At the rev-vdW-DF2 level, beta-indium(II) selenide (space group #194) (external pressure of 0.5 GPa) shows a minimum optical phonon frequency ω_min at the Γ point (imaginary modes negative) of 12.32 cm-1.

At the HSE06 hybrid DFT level, Nb3Ag2 (space group #194) shows a minimum optical phonon frequency ω_min at the Γ point (imaginary modes negative) of -30.87 cm-1.

According to PET-OMat-S (machine-learned potential), Pb4SnSe2Te3 (space group #107) has a minimum optical phonon frequency ω_min at the Γ point (imaginary modes negative) of -37.49 cm-1.

According to SevenNet-0 (machine-learned potential), Hf3Co2Li3 (space group #189) (remark: doubtful: it relaxed to a cell whose proportions differ from the given one's by over 8%) has a minimum optical phonon frequency ω_min at the Γ point (imaginary modes negative) of 65.72 cm-1.

According to DFT (PBEsol), rock-salt rubidium fluoride (-1% [110] uniaxial strain) has a minimum optical phonon frequency ω_min at the Γ point (imaginary modes negative) of 145.5 cm-1, a mean clamped-ion dielectric constant of 2.146 and a polarization-averaged long-wavelength refractive index of 1.465. As measured, unstrained RbF (Fm-3m) has an electronic permittivity of 1.96 and a refractive index of 1.397 (at 589 nm).

According to PET-OMAD-S (machine-learned potential), BeHgZn2Te4 (space group #160) has a minimum optical phonon frequency ω_min at the Γ point (imaginary modes negative) of 19.35 cm-1.

At the DFT (PBEsol) level, Na3BrI2 (space group #44) shows a minimum optical phonon frequency ω_min at the Γ point (imaginary modes negative) of 26.35 cm-1, a mean clamped-ion dielectric constant of 2.579 and a polarization-averaged long-wavelength refractive index of 1.606.

At the DFT (PBEsol) level, ScCuAl4Ge2 (space group #166) shows a minimum optical phonon frequency ω_min at the Γ point (imaginary modes negative) of 83.04 cm-1.

At the DFT (PBEsol) level, Ti2TaNbCo2Al10 (space group #139) shows a minimum optical phonon frequency ω_min at the Γ point (imaginary modes negative) of 60.77 cm-1.

At the MACE-MPA-0 (machine-learned potential) level, Au2Cu3NiGa2 (space group #38) shows a minimum optical phonon frequency ω_min at the Γ point (imaginary modes negative) of 32.27 cm-1.

At the PET-OMat-S (machine-learned potential) level, ScVFe2C (space group #123) shows a minimum optical phonon frequency ω_min at the Γ point (imaginary modes negative) of 131.1 cm-1.

According to DFT (PBEsol), AuPb (space group #11) has a minimum optical phonon frequency ω_min at the Γ point (imaginary modes negative) of 29.40 cm-1.

According to MACE-MPA-0 (machine-learned potential), PdNi2Si4 (space group #166) has a minimum optical phonon frequency ω_min at the Γ point (imaginary modes negative) of 82.22 cm-1.

At the EAM (force field) level, TiFe3Al2 (space group #123) shows a minimum optical phonon frequency ω_min at the Γ point (imaginary modes negative) of 114.8 cm-1.

According to EAM (force field), AgAl5 (space group #164) has a minimum optical phonon frequency ω_min at the Γ point (imaginary modes negative) of 50.19 cm-1.

At the MACE-MPA-0 (machine-learned potential) level, LaPt4Al2 (space group #139) shows a minimum optical phonon frequency ω_min at the Γ point (imaginary modes negative) of -66.35 cm-1.

At the PET-OMat-S+D3(BJ) (machine-learned potential) level, RbAlS2 (space group #84) shows a minimum optical phonon frequency ω_min at the Γ point (imaginary modes negative) of 33.63 cm-1.

At the PET-OMAD-S (machine-learned potential) level, NbWSi2C4 (space group #156) shows a minimum optical phonon frequency ω_min at the Γ point (imaginary modes negative) of 80.14 cm-1.

At the HSE06 hybrid DFT level, HfTaZr2Ge2 (space group #99) shows a minimum optical phonon frequency ω_min at the Γ point (imaginary modes negative) of 77.57 cm-1.

At the rVV10 level, carbonyl sulphide (COS) (space group #160) (external pressure of 1 GPa) shows a minimum optical phonon frequency ω_min at the Γ point (imaginary modes negative) of 126.2 cm-1.

At the MACE-MPA-0+D3(BJ) (machine-learned potential) level, Ba2BiSb3S8 (space group #8) shows a minimum optical phonon frequency ω_min at the Γ point (imaginary modes negative) of -85.44 cm-1.

According to DFT (PBEsol), Nb5In3 (space group #65) has a minimum optical phonon frequency ω_min at the Γ point (imaginary modes negative) of 104.6 cm-1.

At the MACE-MPA-0 (machine-learned potential) level, Mn6C (space group #162) shows a minimum optical phonon frequency ω_min at the Γ point (imaginary modes negative) of 109.0 cm-1.

At the DFT (PBEsol) level, Gd6Cu2ZnAg3 (space group I4mm) shows a minimum optical phonon frequency ω_min at the Γ point (imaginary modes negative) of 39.56 cm-1.